r2SCAN on HSE06 geometries run on diamond-cubic Ge (space group Fd-3m, No. 227), substitutional N (NGe), at the measured lattice, charge 0, spin 1/2, about C3v symmetry, nucleus: Ge with 4 Ge at 2.45 to 2.46 Å, 8.26 Å from the atom with the most spin, mean of 6 alike (remark: probably depends on the cell's size; sensitive to the k-mesh; rough, as it's sensitive to the k-mesh; the isotropic part lacks core polarization) finished: isotropic ⁷³Ge hyperfine coupling a = -8.70 MHz, axial ⁷³Ge hyperfine coupling b (A∥ = a + 2b) = -0.23 MHz